First-principles data

[r²SCAN] AlTi₂C (P6₃/mmc), cobalt at the titanium position: net Bader charge of cobalt = 0.15 e, μ(Co) = 1.39 μB, Ω_rel = -6.7 Å³, closest Co-C contact = 2.06 Å